Calculated properties

When a neutral N atom on As's site in clean GaAs(001)-c(4×4)β surface (1.28 nm² surface cell) is calculated with ωB97M-V//r2SCAN+rVV10 (remark: r2SCAN+rVV10 missed its lab check), the segregation energy E(L1) − E(L8) is 0.99 eV, the segregation energy from the eighth atomic layer to the second atomic layer (a threefold site next to one anion) (negative if favourable) is -0.13 eV, the ΔE_seg from layer 8 to layer 4 (negative values favour segregation) is -0.74 eV and the 8th-to-6th-layer segregation energy (negative if favourable) is 0.03 eV.